Computed values

Crystal & Symmetry & System & Method & Average volume per atom [A^3/atom] \\
\hline
Pb$_3$SeTe$_2$ & Immm, #71 & -1% (001) biaxial strain & GFN1-xTB (tight binding) & 28.3 \\
Zn$_2$MgSb$_2$ & P$\bar{3}$m1, #164 & - & SevenNet-l3i5 (machine-learned potential) & 24.2 \\